Computed values

Task: estimate the harmonic transition-state theory on rev-vdW-DF2 result for the reaction CH* → C* + H* on Al/Sc-terminated Al3Sc(111) precovered with 13.8 Al per nm² (simulation cell of 1.16 nm² in the surface plane) (remark: this method missed its lab check on clean surfaces' barriers).
Answer: log10(k1/s⁻¹), forward step, T = 200 °C -1.4, log10(k1/s⁻¹), forward step, T = 300 °C 1.2, log10(k1/s⁻¹), forward step, T = 400 °C 3.0 and common logarithm of the rate constant of the back reaction in s⁻¹ per site, at 300 °C and unit coverages 6.4

Q: What does RPBE on r2SCAN geometries give for vacancy-assisted Cu migration in tetragonal Mo2N [I41/amd] (occupying the Mo lattice site, associated with a missing Mo atom) (remark: the same calculation in r2SCAN missed its lab check; the host's order may not be its lowest; the perfect host can distort, which makes this less sure; the ideal crystal is unstable in this method; may not be converged with the cell's size)?
A: The activation energy of diffusion at a fixed vacancy concentration is 2.72 eV.

Task: estimate the HSE result for the B interstitial in zincblende Si0.5Ge0.5 (an ordered alloy, charge 0, spin 1/2, about Cs symmetry, nucleus: B with 2 Si at 1.95 to 1.96 Å and 1 Ge at 1.98 Å, part of the defect, 1.98 Å from the atom with the most spin) (remark: this charge is never the stable one; rough, as it's sensitive to the k-mesh; in a test radical the isotropic part was over 25% off the all-electron value).
Answer: smallest-magnitude ¹¹B A-tensor principal component -0.74 MHz, intermediate-magnitude principal value of A(¹¹B) -1.65 MHz, principal ¹¹B hyperfine coupling constant with the largest absolute value 3.61 MHz and core-polarization contribution to the ¹¹B isotropic hyperfine coupling constant -0.86 MHz

Task: estimate the r2SCAN+rVV10 result for Sc,Nb-codoped polar orthorhombic Hf0.5Zr0.5O2 (Pca2₁) with 12.5% Sc and 12.5% Nb on the cation sites (stress-free, one Hf12Zr12Sc4Nb4O64 SQS, homogeneous ferroelectric reversal, oxygen shifting across the cation planes via the Pbcm phase).
Answer: average anion displacement relative to the cations 0.688 Å and average dynamical charge per anion along the switching path -2.02 e

Q: What does r2SCAN+rVV10 give for Be,O-codoped wurtzite AlN with 4.17% of the cation sites occupied by Be and 4.17% of the anion sites by O (stress-free, single Al46Be2N46O2 special quasirandom structure, collective polarization reversal through the hexagonal-BN-like intermediate) (remark: this method missed its lab check; real films switch at far lower fields)?
A: The intrinsic Ec from the steepest slope of the path (forward) is 31.2 MV/cm and the backward-switching intrinsic Ec, from the steepest gradient of the energy–polarization path is 31.5 MV/cm.

Q: What does r²SCAN give for the C_Si defect near the polar-face SiO2/4H-SiC interface (0.8 Å into the 4H-SiC from its (0001) silicon-face interface with SiO2 (interface 1)) (remark: one site in one model; includes a wider rearrangement of the stack; the same calculation in HSE06 missed its lab check)?
A: The defect level (+2/0) above EV of 4H-SiC is 0.18 eV.

Q: What does DD-PBE0 on HSE06 geometries give for a pair made of the Fe interstitial and the H interstitial in Si (charge +2, spin 3/2, about Cs symmetry, nucleus: Si with 4 Si at 2.34 to 2.36 Å, 4.79 Å from the atom with the most spin, mean of 2 alike) (remark: the isotropic part lacks core polarization)?
A: The Fermi-contact hyperfine coupling a for silicon-29 is -1.22 MHz and the anisotropic ²⁹Si hyperfine constant b (A∥ = a + 2b) is -1.13 MHz.

Q: What does r2SCAN + one-dimensional multiphonon theory with HSE06 coupling give for Al-site Ru in AlN (overall spin moment 1 μB when the defect charge is 0, 2 μB when it is -1) (remark: the spin is unsure; other routes probably dominate; such values missed their lab check badly, and real capture can be far faster)?
A: The direct multiphonon electron capture cross-section at 300 K, charge state 0 is 9.4e-22 cm².

Task: estimate the ωB97X-D3(BJ) result for gaseous SiFBrI2⁻ (doublet, anion of: bromofluorodiiodosilane).
Answer: Si–F separation 1.620 Å, Si–Br separation 2.286 Å, distance from central Si to ligand I 2.645 Å, angle Br-Si-F 102 deg, angle Br-Si-I 103 deg and angle F-Si-I 97 deg

Task: estimate the transition-state theory on ωB97M-V//r2SCAN+rVV10 result for the reaction O-InMe2* + O3 → O-InMe(OOOMe)* (oxidant's insertion; following O-H* + InMe3 → O-InMe2* + CH4; the grafted In is bonded to one O and one OH of the surface) on α-cristobalite SiO2(101) surface with a single-silanol density of 4.9 nm⁻² (1.63 nm² slab cell) (remark: not checked against measurements; one determinant describes ozone poorly; the surface has already gained unpaired spins).
Answer: log10 of the surface reaction rate constant in s⁻¹, starting from the adsorbed state, at 100 °C 11.6, log10 of the surface reaction rate constant in s⁻¹, starting from the adsorbed state, at 200 °C 11.8, log10 of the surface reaction rate constant in s⁻¹, starting from the adsorbed state, at 300 °C 11.9 and log10 of the surface reaction rate constant in s⁻¹, starting from the adsorbed state, at 400 °C 12.0

Q: What does r2SCAN+rVV10 give for a C atom (in C6H16NSi; bonded to 3 H and C; one of 4 alike) of reacted SiH3(NiPr2) (split into C6H16NSi (on Mo) and H (on Mo)) on bare Mo(110) surface (coverage = 0.89/nm2) (remark: other products may be lower)?
A: The d(C–H) is 1.09 Å, the C-C bond distance is 1.53 Å and the vertical distance above the highest heavy atom of the adsorbate-free surface is 4.0 Å.

Q: What does PBE0-D3(BJ)//ωB97X-D3(BJ) give for the gas-phase DI process e⁻ + AlH(OH)2 → 2e⁻ + AlH(OH)⁺ + OH (remark: not checked against measurements)?
A: The 0 K thermochemical threshold energy is 12.49 eV.

Q: What does PBEsol ΔSCF on r2SCAN+rVV10 geometries give for a surface W atom (bonded to 10 W, and to Br and Hf of the adsorbate; level with the adsorbate-free surface's top heavy atom; one of 4 alike) beside reacted HfBr4 (split into Br2Hf (on W) and 2 × Br (on W)) on bare W(110) surface (coverage = 0.88/nm2) (remark: its lab check passed, but had no case like this; other products may be lower)?
A: The Fermi-referenced W 4f7/2 XPS binding energy calibrated to a single measured peak is 31.10 eV and the XPS chemical shift of W 4f7/2 from the substrate component is -0.29 eV.

Task: estimate the r2SCAN+rVV10 result for Ti(OiPr)4 adsorbed on bare Co(0001) (adsorbed as the whole molecule, 0.68 per square nanometre).
Answer: surface distortion energy 0.31 eV, deformation energy of the adsorbate 0.32 eV, interaction energy of the deformed adsorbate and surface -3.01 eV and Ec^nl contribution to E_ads -1.26 eV

Task: estimate the PBE0-D3(BJ) result for the gas-phase reaction SnH3(OEt) → SnH4 + MeCHO (remark: not checked against measurements).
Answer: single-step enthalpy barrier at 298 K 203.8 kJ mol⁻¹ and molar entropy of activation for one step at 298 K and 1 bar -3 J/(mol K)

Task: estimate the r2SCAN + Landauer transport result for S substituting for Ti at the (101) twin boundary in C54 TiSi2 (2.49 solutes/nm², a < b < c setting) (remark: this method missed its lab check on pure metals' clean boundaries; the solute changed the boundary's structure; may not be converged).
Answer: solute-induced increase in specific grain boundary resistance 0.457 fΩ m², AR 1.44 fΩ m², mean electron reflection probability 48.1 % and area-normalised Landauer conductance, G/A 0.3342 ×10¹⁵ S/m²